{"compound": "reaction Ru(dmpd)2(g) + 39/2 O2(g) → Ru(s) + 14 CO2(g) + 11 H2O(g)", "system": "dmpd: 2,4-dimethylpentadienyl", "method": "optB88-vdW//rev-vdW-DF2", "remark": "this method missed its lab check, putting depositions too far uphill", "ΔE_rxn (electronic) [eV]": -80.76, "Gibbs free energy of reaction at 200 °C and 1 bar partial pressure of each gas [eV]": -83.12, "Gibbs free energy of reaction at 300 °C and 1 bar partial pressure of each gas [eV]": -83.71, "Gibbs free energy of reaction at 400 °C and 1 bar partial pressure of each gas [eV]": -84.30}
{"compound": "the reaction 1/2 [RhCl(CO)2]2(g) + 1/2 H2O(g) → Rh(s) + 1/2 CO2(g) + 3/2 CO(g) + HCl(g)", "method": "rev-vdW-DF2", "remark": "this method missed its lab check, putting depositions too far uphill", "ΔE_rxn (electronic) [eV]": 1.21, "Gibbs free energy of reaction at 200 °C and 1 bar partial pressure of each gas [eV]": -0.22, "Gibbs free energy of reaction at 300 °C and 1 bar partial pressure of each gas [eV]": -0.48, "Gibbs free energy of reaction at 400 °C and 1 bar partial pressure of each gas [eV]": -0.74}
{"compound": "the reaction MoO2(acac)2(g) + 4 NH3(g) → Mo(s) + 4 HCN(g) + 6 CO(g) + 11 H2(g)", "system": "acac: acetylacetonate", "method": "RPBE//rev-vdW-DF2", "remark": "this method missed its lab check, putting depositions too far uphill", "ΔE_rxn (electronic) [eV]": 16.85, "Gibbs free energy of reaction at 200 °C and 1 bar partial pressure of each gas [eV]": 3.39, "Gibbs free energy of reaction at 300 °C and 1 bar partial pressure of each gas [eV]": 1.17, "Gibbs free energy of reaction at 400 °C and 1 bar partial pressure of each gas [eV]": -1.06}
{"compound": "reaction Ir(acac)(CO)2(g) + 10 H2O(g) → Ir(s) + 7 CO2(g) + 27/2 H2(g)", "system": "acac: acetylacetonate", "method": "RPBE//rev-vdW-DF2", "remark": "this method missed its lab check, putting depositions too far uphill", "ΔE_rxn (electronic) [eV]": 3.76, "Gibbs free energy of reaction at 200 °C and 1 bar partial pressure of each gas [eV]": -3.53, "Gibbs free energy of reaction at 300 °C and 1 bar partial pressure of each gas [eV]": -4.54, "Gibbs free energy of reaction at 400 °C and 1 bar partial pressure of each gas [eV]": -5.58}